Simulation summary

r2SCAN gives NaRhHg₃ [#221] a cell volume per atom of 28.1 A^3/atom.
a test of r²SCAN+rVV10's magnetic order (no splitting calculated) predicts that TaMn4As4F [I-4] has a mean altermagnetic spin-splitting energy calculated with the HSE06 hybrid functional of 0.000 eV.